First-principles data

We ran DD-r2SCAN on a Si atom occupying a N lattice site (Si_N) in wurtzite GaN (most stable geometry for each charge state) (remark: not checked against measurements) and found that its minimum principal component of the elastic dipole tensor for q = 0 (positive = expansive) is 17.1 eV, its second-largest principal component of the elastic dipole tensor for charge state 0 (positive if the defect expands the lattice) is 23.8 eV and its maximum eigenvalue of the elastic dipole tensor Pij for q = 0 (positive = expansive) is 26.1 eV. We ran r²SCAN on Ru at an interstitial site (Ru_i) in baddeleyite-type HfO2 (most stable geometry for each charge state) (remark: the spin is unsure; the supercell may bias an open shell's anisotropy; not checked against measurements) and found that its lowest principal value of the elastic dipole tensor for q = +2, EF = E_VBM (positive = expansive) is 4.9 eV, its middle eigenvalue of the elastic dipole tensor, charge state +2, EF at the valence band maximum (positive for lattice expansion) is 13.8 eV and its largest principal value of the elastic dipole tensor in charge state +2 with the Fermi level at the VBM (positive for lattice expansion) is 18.4 eV. When K at an interstitial site (K_i) in monoclinic ZrO2 (in the lowest-lying minimum on its diffusion path) is calculated with PBEsol (remark: a rival form or path lies close; not checked against measurements), the lowest principal value of the elastic dipole tensor for q = +1, EF = E_VBM (positive = expansive) is 9.3 eV, the middle eigenvalue of the elastic dipole tensor, charge state +1, EF at the valence band maximum (positive for lattice expansion) is 19.4 eV and the largest principal value of the elastic dipole tensor in charge state +1 with the Fermi level at the VBM (positive for lattice expansion) is 19.9 eV. We ran r²SCAN on Al on Hf's site next to C on O's site in HfZrO4 (Pc) (an ordered alloy, in its lowest form at each charge) (remark: the supercell may bias an open shell's anisotropy; not checked against measurements) and found that its minimum principal component of the elastic dipole tensor for q = 0 (positive = expansive) is 0.3 eV, its second-largest principal component of the elastic dipole tensor for charge state 0 (positive if the defect expands the lattice) is 7.0 eV and its maximum eigenvalue of the elastic dipole tensor Pij for q = 0 (positive = expansive) is 11.9 eV. We ran HSE06 on a B–B defect pair (B_Si–B_Si) in beta-Si3N4 (most stable geometry for each charge state) (remark: the pair may not be bound; not checked against measurements) and found that its lowest principal value of the elastic dipole tensor for q = -2, EF = E_VBM (positive = expansive) is -22.7 eV, its middle eigenvalue of the elastic dipole tensor, charge state -2, EF at the valence band maximum (positive for lattice expansion) is -21.7 eV and its largest principal value of the elastic dipole tensor in charge state -2 with the Fermi level at the VBM (positive for lattice expansion) is -21.3 eV. We ran DD-r2SCAN on a vacancy of O next to a vacancy of O in beta-Ga2O3 (C2/m) (in its lowest form at each charge) (remark: not checked against measurements) and found that its minimum principal component of the elastic dipole tensor for q = 0 (positive = expansive) is -21.1 eV, its second-largest principal component of the elastic dipole tensor for charge state 0 (positive if the defect expands the lattice) is -3.2 eV and its maximum eigenvalue of the elastic dipole tensor Pij for q = 0 (positive = expansive) is 1.3 eV. When Cu at an interstitial site (Cu_i) in zincblende BN (in the lowest-lying minimum on its diffusion path) is calculated with HSE06 (remark: not checked against measurements), the lowest principal value of the elastic dipole tensor for q = +1, EF = E_VBM (positive = expansive) is 21.6 eV, the middle eigenvalue of the elastic dipole tensor, charge state +1, EF at the valence band maximum (positive for lattice expansion) is 51.0 eV and the largest principal value of the elastic dipole tensor in charge state +1 with the Fermi level at the VBM (positive for lattice expansion) is 51.0 eV. When an Al atom occupying a Si lattice site (Al_Si) in 3C-SiC (F-43m) (most stable geometry for each charge state) is calculated with HSE06 (remark: not checked against measurements), the minimum principal component of the elastic dipole tensor for q = 0 (positive = expansive) is 0.8 eV, the second-largest principal component of the elastic dipole tensor for charge state 0 (positive if the defect expands the lattice) is 7.7 eV and the maximum eigenvalue of the elastic dipole tensor Pij for q = 0 (positive = expansive) is 7.7 eV.